Within r²SCAN, Ba3FeWN5 (space group P-1, triclinic) is found to have a maximum local magnetic moment of 1.79 μ_B, a magnetization of 0.00 T and a ferromagnetic stabilization energy relative to the lowest competing magnetic order of -270 meV per magnetic atom. Ir3Cu5 (space group Cmmm, orthorhombic) was studied in r²SCAN, where its maximum local magnetic moment equals 0.80 μ_B, its magnetization equals 0.26 T, its absolute DOS spin polarization at EF equals 14 % and its ferromagnetic stabilization energy relative to the lowest competing magnetic order equals 8 meV per magnetic atom.